| formula | space group | case | method | remark | result |
|---|---|---|---|---|---|
| rhombohedral TlGaTe₂ | R3̄m, No. 166 | - | RPBE | doubtful | mean carrier speed at the Fermi energy 6.835 10⁵ m/s |
| InAlPSb | Pmm2 | -2% uniaxial strain along [001] | GGA-PBE | - | computed band-gap energy 0.4 eV |